With r²SCAN, we obtain for cubic SnGe19Si12 in I-43m a density of 4.33 g/cm3, an energy above the convex hull of competing phases of 22 meV atom⁻¹ and an atomization energy per atom of 4.13 eV per atom.